DFT-r2SCAN run on zinc-blende CdTe (F-43m), Na on Cd's site next to a vacancy of Cd, charge -1, atom: Te with 1 Te at 2.79 Å, 2 Cd at 2.91 Å and 1 Na at 3.08 Å, 2.4 Å from the defect finished: QTAIM atomic charge of Te in the ground state = -0.39 e, Bader charge difference Δq of Te (defective minus pristine crystal) = 0.22 e